DFT results

BiSb3Te6 (space group Cm), sheet, 2 layers; MACE-MPA-0+D3(BJ) (machine-learned potential); cleavage energy: 0.50 J/m²